Calculations on the gas-phase reaction TaF5 + H2O → TaF4(OH) + HF with ωB97M-V//PBE0-D3(BJ) (remark: not checked against measurements) yield an enthalpy of reaction at 298 K of 24.5 kJ mol⁻¹, a reaction Gibbs energy, Δ_rG, at T = 298 K and p = 1 bar of 22 kJ mol⁻¹, a reaction Gibbs energy, Δ_rG, at T = 500 K and p = 1 bar of 20 kJ mol⁻¹ and a reaction Gibbs energy, Δ_rG, at T = 700 K and p = 1 bar of 18 kJ mol⁻¹.

Calculations on the gas-phase reaction Rh(iPr-amd)(CO)2 + H2 → RhH(CO)2 + HiPr-amd (iPr-amd: N,N'-diisopropylacetamidinato) with ωB97M-V//PBE0-D3(BJ) (remark: not checked against measurements; unsure, as CCSD(T) disagrees) yield an enthalpy of reaction at 298 K of 125.6 kJ mol⁻¹, a reaction Gibbs energy, Δ_rG, at T = 298 K and p = 1 bar of 100 kJ mol⁻¹, a reaction Gibbs energy, Δ_rG, at T = 500 K and p = 1 bar of 80 kJ mol⁻¹ and a reaction Gibbs energy, Δ_rG, at T = 700 K and p = 1 bar of 62 kJ mol⁻¹.

Calculations on the homogeneous gas-phase conversion of RhCl(CO)2 to Rh(N(CH3)2)(CO)2 by ligand exchange with Al(N(CH3)2)3 releasing Al(N(CH3)2)2Cl with r²SCAN-D4//ωB97X-D3(BJ) (remark: not checked against measurements) yield a ΔH_rxn at 298 K of -33.4 kJ mol⁻¹.

Calculations on the gas-phase reaction RuCp2 + H2O → RuCp(OH) + CpH with ωB97M(2)//PBE0-D3(BJ) (remark: not checked against measurements) yield an enthalpy of reaction at 298 K of 296.0 kJ mol⁻¹.

Calculations on the gas-phase reaction As(NMe2)3 + HF → AsF(NMe2)2 + HNMe2 with ωB97M-V//PBE0-D3(BJ) (remark: not checked against measurements) yield an enthalpy of reaction at 298 K of -53.4 kJ mol⁻¹, a reaction Gibbs energy, Δ_rG, at T = 298 K and p = 1 bar of -67 kJ mol⁻¹, a reaction Gibbs energy, Δ_rG, at T = 500 K and p = 1 bar of -76 kJ mol⁻¹ and a reaction Gibbs energy, Δ_rG, at T = 700 K and p = 1 bar of -84 kJ mol⁻¹.

Calculations on the gas-phase reaction Ru(C6H6)(tmm) → Ru(tmm) + C6H6 (tmm: trimethylenemethane) with CCSD(T)//PBE0-D3(BJ) (remark: not checked against measurements) yield an enthalpy of reaction at 298 K of 317.1 kJ mol⁻¹.

With ωB97M-V//PBE0-D3(BJ), we obtain for the gas-phase reaction GeCl3(NiPr2) → GeCl3(NHiPr) + propene (remark: not checked against measurements) an enthalpy of reaction at 298 K of 65.3 kJ mol⁻¹, a reaction Gibbs energy, Δ_rG, at T = 298 K and p = 1 bar of 7 kJ mol⁻¹, a reaction Gibbs energy, Δ_rG, at T = 500 K and p = 1 bar of -33 kJ mol⁻¹ and a reaction Gibbs energy, Δ_rG, at T = 700 K and p = 1 bar of -72 kJ mol⁻¹.

Calculations on the gas-phase reaction CH3N(CH3)CH2CHNCH3 → HN(CH3)2 + CH2CHNCH2 with ωB97M-V//PBE0-D3(BJ) (remark: not checked against measurements) yield an enthalpy of reaction at 298 K of 84.4 kJ mol⁻¹.

With ωB97M-V//PBE0-D3(BJ), we obtain for the gas-phase reaction WHF4 → WF3 + HF (remark: not checked against measurements) an enthalpy of reaction at 298 K of 188.8 kJ mol⁻¹, a reaction Gibbs energy, Δ_rG, at T = 298 K and p = 1 bar of 146 kJ mol⁻¹, a reaction Gibbs energy, Δ_rG, at T = 500 K and p = 1 bar of 117 kJ mol⁻¹ and a reaction Gibbs energy, Δ_rG, at T = 700 K and p = 1 bar of 88 kJ mol⁻¹.

Calculations on the gas-phase reaction Hf(CH3O)(MeCp)2(CH3) + SiH3NHSiH3 → Hf(N(SiH3)2)(MeCp)2(CH3) + CH3OH (second reactant: a molecular model of an imide bridge; surface modeled: silicon nitride) with ωB97M-V//ωB97X-D3(BJ) (remark: not checked against measurements) yield a ΔH_rxn at 298 K of 39.6 kJ mol⁻¹, a reaction Gibbs energy Δ_rG at 100 °C and 1 bar of 57.2 kJ mol⁻¹, a reaction Gibbs energy Δ_rG at 200 °C and 1 bar of 61.0 kJ mol⁻¹, a reaction Gibbs energy Δ_rG at 300 °C and 1 bar of 64.8 kJ mol⁻¹ and a reaction Gibbs energy Δ_rG at 400 °C and 1 bar of 68.3 kJ mol⁻¹.

With PW6B95-D3(BJ)//ωB97X-D3(BJ), we obtain for the gas-phase reaction Si(CH3)2(N(CH3)2)2 + SiH3NHSiH3 → Si(CH3)2(N(CH3)2)(N(SiH3)2) + HN(CH3)2 (second reactant: a molecular model of an imide bridge; surface modeled: silicon nitride) (remark: not checked against measurements) a ΔH_rxn at 298 K of -24.7 kJ mol⁻¹.

Calculations on the gas-phase oxidative addition Ir(EtCp) + Si2H6 → Ir(EtCp)(SiH3)2 with PW6B95-D3(BJ)//ωB97X-D3(BJ) (remark: the same calculation in ωB97M-V missed its lab check on transition metals' reaction enthalpies; strong spin-orbit coupling is left out) yield a ΔH_rxn at 298 K of -354.3 kJ mol⁻¹.

Calculations on the gas-phase reaction BH2I → BH + HI with ωB97M(2)//PBE0-D3(BJ) (remark: not checked against measurements) yield an enthalpy of reaction at 298 K of 418.7 kJ mol⁻¹.

Calculations on the gas-phase reaction SiCl3(CH2CH2CH3) + Si(NH2)4 → Si(NH2)3(NHSiCl2(CH2CH2CH3)) + HCl (second reactant: a molecular model of an amino group; surface modeled: silicon nitride) with PBE0-D3(BJ)//ωB97X-D3(BJ) (remark: not checked against measurements) yield a ΔH_rxn at 298 K of 5.2 kJ mol⁻¹.

With r²SCAN+rVV10//PBE0-D3(BJ), we obtain for the gas-phase reaction AlH(CH3)F → Al(CH3)F + H (remark: not checked against measurements) an enthalpy of reaction at 298 K of 337.3 kJ mol⁻¹.

Calculations on the gas-phase reaction TeEt2 + HF → TeEtF + C2H6 with r²SCAN-D4//PBE0-D3(BJ) (remark: not checked against measurements) yield an enthalpy of reaction at 298 K of -1.6 kJ mol⁻¹.